hydroxylated m-HfO2(-111) with terminal and bridging OH coverages of 2.3 and 2.3 nm⁻², surface Hf atom (bonded to 6 O, and to O of the adsorbate; 1.8 Å below the adsorbate-free surface's top heavy atom; one of 2 alike) beside reacted HCOOH (split into CHO2 (on Hf) and H (on O)), adsorbed at a surface density of 0.76 × 10¹⁴ per cm² / r2SCAN+rVV10 (remark: other products may be lower) / shortest bond length Hf-O: 2.07 Å / longest bond length Hf-O: 2.26 Å / bond length Hf-O (to the adsorbate): 2.22 Å